DFT results

Pb₃C₂Ge [P3m1], uniaxial [0001] strain of +4.5%, laterally clamped; GGA-PBEsol; density of states within about 0.2 eV of the Fermi energy: 0.297 states/eV per atom; strain energy Es: 12.63 meV atom⁻¹; σ (uniaxial, tension positive): 3.907 GPa
Rb₂CdSeSO₆ [R3̄m]; GGA-PBEsol; effective mass of electrons: 0.64 m_0
lithium metaniobate [R3̄], same cell size and shape as LiAsO₃; GGA-PBEsol; effective mass of electrons: 1.35 m_0
WVF₆Cl₂ [Fm3̄m]; GGA-PBE; calculated density: 4.868 g/cm³; average nearest-neighbor distance: 2.141 Å; lattice constant a: 8.304 Å; mean bond length between the W site and its 6 nearest neighbours: 1.895 Å
Ti₄Pt₃NiGe₄ [R3m], under biaxial strain of +1.5% in the (0001) plane; GGA-PBEsol; volume: 17.0 Å³ per atom
rocksalt bismuth monoselenide; rVV10 (remark: doubtful: it includes the strain energy of another functional's geometry); energy difference ΔE with respect to the P3̄m1 phase: 150.1 meV atom⁻¹
SnSSe [P3̄m1], under biaxial strain of -0.8% in the (0001) plane; PET-OMat-S+D3(BJ) (machine-learned potential); strain energy Es: 1.202 meV atom⁻¹; avg. in-plane stress (+ = tension): -1.050 GPa
Ag₅NiSn₂ [Pmmn]; GGA-PBEsol; density of states within about 0.4 eV of the Fermi energy: 0.388 states/eV per atom